DFT results

elemental fluorine (Cmce, #64), under an applied pressure of 2 GPa
functional: r2SCAN+D3(BJ)
softest optical mode frequency at q = 0 (negative if unstable): 37.44 1/cm

Au3CuAg2 (C2/m)
functional: PET-MAD-S 1.6 (machine-learned potential)
softest optical mode frequency at q = 0 (negative if unstable): 59.77 1/cm

GaSbNP (P3m1, #156)
functional: DFT (LDA)
softest optical mode frequency at q = 0 (negative if unstable): 34.61 1/cm

TaZrSeTe<sub>3</sub> (P3m1, #156), (0001)-plane biaxial strain: -0.5%
functional: r2SCAN+D3(BJ)
softest optical mode frequency at q = 0 (negative if unstable): 23.78 1/cm

Pd<sub>2</sub>PtZn (P4/mmm, #123)
functional: DFT-PBEsol
softest optical mode frequency at q = 0 (negative if unstable): 126.0 1/cm
ρ<sub>ph</sub>(300 K) in the ab plane: 12.99 μΩ-cm
phonon-limited resistivity along the c axis at 300 K: 11.98 μΩ-cm
total EPC strength λ: 0.419
electron MFP at 300 K: 6.603 nm

Ag<sub>3</sub>Au<sub>2</sub> (C2/m, #12)
functional: DFT-PBEsol
softest optical mode frequency at q = 0 (negative if unstable): 83.04 1/cm

TeSe2 (R-3m), +1% uniaxial strain along [1-100]
functional: rev-vdW-DF2
softest optical mode frequency at q = 0 (negative if unstable): 87.73 1/cm

TaIr (P4/mmm)
functional: HSEsol
softest optical mode frequency at q = 0 (negative if unstable): 130.2 1/cm

NbTa (Cmme, #67)
functional: DFT-PBEsol
softest optical mode frequency at q = 0 (negative if unstable): 71.71 1/cm

Heusler SnPd<sub>2</sub>Hf, (001)-plane biaxial strain: +1.6%
functional: DFT-PBEsol
softest optical mode frequency at q = 0 (negative if unstable): 91.71 1/cm

Hg2PtCu3 (P-3m1)
functional: DFT-r2SCAN
softest optical mode frequency at q = 0 (negative if unstable): 56.98 1/cm

IrCo<sub>3</sub>Nb<sub>4</sub> (I4/mmm, #139), under uniaxial strain of -3% in the [110] direction
functional: DFT-PBEsol
softest optical mode frequency at q = 0 (negative if unstable): 54.10 1/cm

Zn<sub>2</sub>CdS<sub>2</sub>Se (C222, #21), (001)-plane biaxial strain: +1%
functional: Stillinger-Weber (force field)
remark: doubtful: it relaxed to a cell whose proportions differ from the given one's by over 8%
softest optical mode frequency at q = 0 (negative if unstable): 61.14 1/cm

ZnMgO<sub>2</sub> (Cmmm, #65), under an applied pressure of 1.5 GPa
functional: DFT-PBEsol
remark: doubtful: the pseudopotential, basis or grid may have caused an error
softest optical mode frequency at q = 0 (negative if unstable): 63.96 1/cm

HfCdN<sub>2</sub> (I4<sub>1</sub>/amd, #141), in the MgHfN<sub>2</sub> lattice
functional: PET-OMat-S (machine-learned potential)
softest optical mode frequency at q = 0 (negative if unstable): 82.43 1/cm

Al<sub>3</sub>P<sub>2</sub>As (Cm, #8)
functional: DFT-PBEsol
softest optical mode frequency at q = 0 (negative if unstable): 71.68 1/cm

Zn<sub>2</sub>PtTi<sub>3</sub> (P-3m1, #164)
functional: PET-OMat-S (machine-learned potential)
softest optical mode frequency at q = 0 (negative if unstable): 56.55 1/cm

Tl2SnPbTe3 (Cm)
functional: PET-MAD-S 1.6 (machine-learned potential)
softest optical mode frequency at q = 0 (negative if unstable): 24.79 1/cm

Al<sub>2</sub>TeSe (P-6m2, #187)
functional: DFT (LDA)
softest optical mode frequency at q = 0 (negative if unstable): 22.84 1/cm

MnCuYGe<sub>2</sub> (I-4m2, #119), under uniaxial strain of -1.5% in the [110] direction
functional: DFT-r2SCAN
softest optical mode frequency at q = 0 (negative if unstable): 94.71 1/cm

pyrite-type silicon(IV) oxide (Pa-3, #205), under an applied pressure of 6 GPa
functional: non-SCC DFTB (tight binding)
softest optical mode frequency at q = 0 (negative if unstable): 378.9 1/cm

MgHg2ZnTe4 (P3m1), +2.25% shear strain between [11-20] and [0001]
functional: DFT-HSE06
softest optical mode frequency at q = 0 (negative if unstable): 21.09 1/cm

CrRh (Pmma)
functional: DFT-PBEsol
softest optical mode frequency at q = 0 (negative if unstable): -35.10 1/cm

TiZrHfSe<sub>6</sub> (P3m1, #156)
functional: rVV10
softest optical mode frequency at q = 0 (negative if unstable): 20.25 1/cm